Simulation summary

We ran hybrid DFT (HSE06) on the RbPbTlBr₆ (112̄0) surface [P312] (3.8 Å thick layer) and found that its IP is 7.22 eV.

We ran hybrid DFT (HSE06) on a 2D sheet of MgGe₂I₆ [C2/m] (2-layer-thick film) and found that its IP is 6.21 eV.

We ran r2SCAN+SOC on the Ga₃BN₂P₂ (112̄0) surface [P3m1] (5.0 Å thick layer) and found that its IP is 5.57 eV.

We ran r2SCAN+D4 on the trigonal K₂SiH₆ (112̄0) surface (5.3 Å thick layer) and found that its IP is 3.65 eV.

We ran DFT (LDA) on the Mg₂C₃ (100) surface [C2/m] (14.0 Å thick layer) and found that its IP is 4.31 eV.

When an Al substitutional on Ge in a sheet of GeO (dopant: Al, 12.5%) is calculated with hybrid DFT (HSE06) (remark: doubtful), the IP is 4.65 eV.

We ran hybrid DFT (HSE06) on a thin (101)-oriented layer of Ra₂TeH₂ (thickness: approx. 8 Å, indexing: ordered cell) and found that its IP is 3.02 eV.

When a 2D sheet of Bi₂Sb₂STe₅ is calculated with HSE06@PBE, the IP is 5.30 eV.

When the BaTeS₃ (001) surface [Pnma] (11.0 Å thick layer) is calculated with hybrid DFT (HSE06), the IP is 5.38 eV.

When the SrIn₂I₄ (001) surface [C2/m] (16.4 Å thick layer) is calculated with r2SCAN-L, the IP is 5.61 eV.

We ran rVV10 on a 2D sheet of TiGeTe₄ [Cmc2₁] (2-layer-thick film) and found that its IP is 4.74 eV.

When the (010) surface of YbH2O2Cl [P21/m] (3.5 Å film) is calculated with SOGGA (remark: 4f levels left out), the IP is 6.69 eV.

When the CaC₄O₄ (110) surface [I4₁/amd] (7.3 Å thick layer) is calculated with hybrid DFT (HSE06), the IP is 7.99 eV.

When the (10-10) surface of AgF [P63/mmc] (5.3 Å film) is calculated with r2SCAN+SOC (remark: doubtful: this method may have relaxed the cell to another structure than the given one), the IP is 5.51 eV.

When the CaAg₂SnS₄ (100) surface [I4̄2m] (6.1 Å thick layer) is calculated with optB88-vdW, the IP is 5.70 eV.

We ran hybrid DFT (HSE06) on the Sc₂Te₃ (010) surface [P2₁/m] (10.1 Å thick layer) and found that its IP is 5.68 eV.

When a sheet of HfZrS2Se2 is calculated with HISS+SOC (remark: doubtful), the IP is 6.63 eV.

We ran DFT (r2SCAN) on the (010) surface of Rb2Na3Br5 [C2/m] (6.7 Å film) and found that its IP is 5.58 eV.

When the Cd₃SSeTe (010) surface [Cc] (3.8 Å thick layer) is calculated with hybrid DFT (HSE06), the IP is 6.08 eV.

When the PbSnSSe (010) surface [Cm] (8.5 Å thick layer) is calculated with DFT (PBEsol), the IP is 5.21 eV.

When the SrPtWO₆ (112̄0) surface [P312] (10.5 Å thick layer) is calculated with SCAN+rVV10 (remark: doubtful: a missing or small moment may come from starting with too little spin, or none), the IP is 5.97 eV.

We ran DFT (PBEsol) on the (110) surface of KNaPdSe2 [Cmc21] (10.7 Å film) and found that its IP is 3.74 eV.

When a 2D sheet of CdBr₂ [R3̄m] (2-layer-thick film) is calculated with rVV10, the IP is 7.30 eV.

When a 2D sheet of Zr₂Se₃Te is calculated with DFT (PBEsol), the IP is 5.20 eV.